Crystal	Space group	Functional	Formation energy [eV atom⁻¹]
orthorhombic Ba₃CaO₄	Cmmm	r²SCAN	-2.8